Simulation summary

When an In atom (bonded to 5 O; 3.30 Å from the defect) at an O vacancy (charge 0; the missing O was bonded to 2 Ga and 3 Zn; nearest metals Zn at 1.7 Å, Ga at 1.7 Å, Ga at 2.3 Å, Zn at 2.4 Å and Zn at 2.5 Å) in underdense amorphous InGaZnO4 of density 5.53 g/cm³ is calculated with LAK on r²SCAN geometries (remark: such values missed their lab check, which had only other elements; a learned potential made the glass), the C_Q(¹¹⁵In) is 162 MHz.